Simulation summary

Crystal  Symmetry  System  Theory  Remark  Result
uncovered (110) surface of SnO2 in the rutile structure  -  top Sn atom (originally bonded to 5 O) carrying 4 CF3COO (the surface has 4 H on its O atoms), periodic surface cell, 1.29 nm² in area  r2SCAN+rVV10  a state may be metastable; crowded by its periodic images; sensitive to the slab's thickness  Bader charge q of the tin atom 2.63 e; summed ligand Bader charge -2.84 e; outward shift of the Sn atom 2.05 Å; minimum bond length of the Sn atom to the surface 2.16 Å; number of bonds still linking the Sn atom to the surface 3
ordered GeSe0.25S0.75  P-1  S-site Sn (Sn_S), ordered compound, not a random alloy, Wyckoff site 2i, 3 × Ge at d_avg = 2.43 Å  r2SCAN+rVV10  this charge state isn't settled  net atomic charge of Sn from Bader analysis, defect charge state +3 0.69 e; net atomic charge of Sn from Bader analysis, defect charge state +1 0.37 e; net atomic charge of Sn from Bader analysis, defect charge state 0 0.27 e; net atomic charge of Sn from Bader analysis, defect charge state -1 0.11 e; net atomic charge of Sn from Bader analysis, defect charge state -2 0.03 e